- interstitial H near the interface of GeO2 on Ge(111), 2.2 Å into the amorphous GeO2 from interface 1, bonded to 1 O at charge +1, bonded to 1 O at charge -1: HISS (remark: one site in one model; the H stays a proton, with its electrons on the stack's own atoms; the same calculation in HSE06 missed its lab check) effective correlation energy U (charge 0) -0.24 eV
- N_O defect near the interface between amorphous HfO2 and the amorphous InGaZn4O7 beneath it, 2.8 Å into the amorphous HfO2 from interface 2, at a site bonded to 3 Hf + 1 Zn: DFT-r2SCAN (remark: one site in one model; includes a wider rearrangement of the stack; not converged with the cell's size; the same calculation in HSE06 missed its lab check) effective correlation energy U (charge +4) -0.01 eV, effective correlation energy U (charge +3) -0.43 eV, effective correlation energy U (charge +2) 0.34 eV, effective correlation energy U (charge +1) 0.34 eV, effective correlation energy U (charge 0) -0.37 eV
- interstitial O near the interface of a-SiO2 on a-InGaZnO4 (interface model 2), 1.9 Å into the amorphous SiO2 from interface 2, bonded to 1 O at charge +1, bonded to 1 In + 1 Si at charge -2: HISS (remark: one site in one model; includes a wider rearrangement of the stack; the defect moves or rebonds away from this site; not converged with the cell's size; the same calculation in HSE06 missed its lab check) effective correlation energy U (charge 0) 0.23 eV, effective correlation energy U (charge -1) -0.63 eV
- V_Si near the nitrided SiO2/4H-SiC interface on the polar faces, 0.6 Å into the 4H-SiC from interface 1, the Si face, (0001), of 4H-SiC against nitrided SiO2, at a site bonded to 3 C + 1 N: TASK (remark: one site in one model; the same calculation in HSE06 missed its lab check) effective correlation energy U (charge -3) 0.57 eV
- oxygen interstitial (O_i) in the vicinity of the monolayer MoS2/a-Al2O3 interface, 5.5 Å into the amorphous Al2O3 from interface 1, bonded to 2 Al + 1 O at charge +1, bonded to 3 Al at charge -2: r2SCAN+rVV10 (remark: one site in one model; its depth differs with its charge; the same calculation in HSE06 missed its lab check) effective correlation energy U (charge 0) 0.91 eV
- N on O's site in amorphous In-Ga oxide (In:Ga = 1:5), at an O site originally bonded to Ga at 1.84 Å, Ga at 1.91 Å, Ga at 1.95 Å: HISS (remark: a learned potential made the glass; not checked against measurements, and a related check on crystals missed; a single hole may be bound too weakly; one site in one model) effective correlation energy U 0.14 eV
- H_i in the interfacial region of SiO2 on Ge(001), 1.0 Å into the amorphous SiO2 from interface 2, bonded to 1 O at charge +1, bonded to 1 O at charge -1: HISS (remark: one site in one model; includes a wider rearrangement of the stack; the H stays a proton, with its electrons on the stack's own atoms; the same calculation in HSE06 missed its lab check) effective correlation energy U (charge 0) 0.25 eV
- V_Al near the SiO2/Al0.25Ga0.75N interface on the polar faces of Al0.25Ga0.75N, 5.8 Å into the Al0.25Ga0.75N from interface 1, the metal face, (0001), of Al0.25Ga0.75N against SiO2, at a site bonded to 4 N: DFT-HSE06 (remark: one site in one model; not converged with the cell's size; this method missed its lab check) effective correlation energy U (charge -1) 0.34 eV
- interstitial O near the interface of amorphous ZrO2 on amorphous Al2O3, 3.2 Å into the amorphous ZrO2 from interface 2, bonded to 2 O at charge +2, bonded to 3 Zr at charge -2: TASK (remark: one site in one model; its depth differs with its charge; the same calculation in HSE06 missed its lab check) effective correlation energy U (charge +1) -0.63 eV
- H_i in the interfacial region of HfO2 on Ge(001), 5.3 Å into the Ge from interface 2, the lower (001) face of Ge against HfO2, bonded to 2 Ge at charge +1, bonded to 1 Ge at charge -1: DFT-r2SCAN (remark: one site in one model; its depth differs with its charge; the same calculation in HSE06 missed its lab check) effective correlation energy U (charge 0) -0.15 eV
- H interstitial near the interface of a-Al2O3 and the (-201) face of β-phase Ga2O3, 4.7 Å into the amorphous Al2O3 from interface 1, bonded to 1 O at charge +1, bonded to 2 Al at charge -1: HISS (remark: one site in one model; its depth differs with its charge; the same calculation in HSE06 missed its lab check) effective correlation energy U (charge 0) -3.46 eV
- antimony on the silicon site near the SiO2/Si3N4 interface, 1.3 Å into the amorphous SiO2 from interface 2, at a site bonded to 1 N + 3 O: DFT-HSE06 (remark: one site in one model; this method missed its lab check) effective correlation energy U (charge 0) 0.77 eV
- Mo_Al defect near the interface between amorphous Al2O3 and the amorphous InGaZnO4 beneath it, 0.6 Å into the amorphous Al2O3 from interface 2, at a site bonded to 4 O: HISS (remark: one site in one model; includes a wider rearrangement of the stack; not converged with the cell's size; an unsure charge correction; the same calculation in HSE06 missed its lab check) effective correlation energy U (charge +2) 0.51 eV
- interstitial O in amorphous In-Ga-Zn-O with an In:Ga:Zn atomic ratio of 3:1:2, at a site where it rests at charge 0 as a peroxide ion, with O bonded to Ga at 1.86 Å, In at 2.27 Å, and O bonded to Zn at 2.02 Å, In at 2.32 Å: DD-PBE0 (remark: a learned potential made the glass; not checked against measurements, and a related check on crystals missed; a single hole may be bound too weakly; one site in one model) effective correlation energy U -1.07 eV
- N on O's site near the interface of SiO2 on Si(001), 0.3 Å into the Si from interface 2, at a site bonded to 2 Si: TASK (remark: one site in one model; includes a wider rearrangement of the stack; its depth differs with its charge; the same calculation in HSE06 missed its lab check) effective correlation energy U (charge 0) 0.80 eV
- V_N near the Si3N4/Al0.25Ga0.75N interface on the polar faces of Al0.25Ga0.75N, 5.0 Å into the amorphous Si3N4 from interface 1, the metal face, (0001), of Al0.25Ga0.75N against Si3N4, at a site bonded to 3 Si: TASK (remark: one site in one model; includes a wider rearrangement of the stack; the same calculation in HSE06 missed its lab check) effective correlation energy U (charge 0) 0.92 eV